Calculated properties

r2SCAN+rVV10 predicts that trigonal Mg₃CaTe₄ in P3̄m1 has a bulk modulus B of 27 GPa.

r2SCAN predicts that hexagonal CuLaGe in P6̄m2 has a bulk modulus B of 83 GPa.

r2SCAN+U predicts that olivine-type MnCaGeO₄ has a bulk modulus B of 107 GPa.

r2SCAN+rVV10 gives orthorhombic ReTlO₄ in Pbcn a bulk modulus B of 25 GPa. As measured, ReTlO4 (phase not stated) has a bulk modulus of 26 GPa.

r2SCAN gives TiV2ZnC2 in P63/mmc a bulk modulus B of 183 GPa.

r2SCAN gives monoclinic ZnAg₂SiO₄ in Pc a bulk modulus B of 113 GPa.

r2SCAN gives Nb2WC3 in P-62m a bulk modulus B of 311 GPa.

r2SCAN predicts that trigonal ThTe₂ in P3̄m1 has a bulk modulus B of 14 GPa.